Simulation summary

Task: estimate the PBE0@PBE result for LiRbSe [P4/nmm].
Answer: calculated band gap 4.10 eV

Task: estimate the MS-PBEl result for Ge6Si5C3 [Cm].
Answer: density of states within about 0.4 eV of the Fermi level 0.051 states/eV per atom

Task: estimate the r2SCAN result for CuPdNi₂Mn₂ [P4/mmm].
Answer: density 8.634 g/cm³ and mean distance to the nearest neighbour 2.518 Å

Task: estimate the MACE-MPA-0 (machine-learned potential) result for Co₄MoTa₅ [P4/mmm].
Answer: shear modulus (Hill average) 50.40 GPa, Young's modulus (Hill average) 139.8 GPa, elastic constant C11 303.9 GPa, elastic constant C12 224.6 GPa, elastic constant C13 158.8 GPa and elastic constant C33 226.7 GPa

Q: What does rVV10 give for ZrSeTe [Immm] (at 4.5 GPa)?
A: The volume is 26.5 Å³ per atom.

Q: What does B3PW91 give for HfK₂HF₅ [Amm2]?
A: The calculated smallest direct gap is 7.071 eV and the median energy of the optical transitions is 13.81 eV.

Task: estimate the r2SCAN+rVV10 result for Ga₂Co₂Se₅ [P3̄m1] (at 4.5 GPa).
Answer: magnetic moment 0.22 μB per atom

Task: estimate the LDA result for MnWAs [P4/nmm] (remark: not the ground state; doubtful: it includes the strain energy of another functional's geometry).
Answer: formation energy 0.22 eV per atom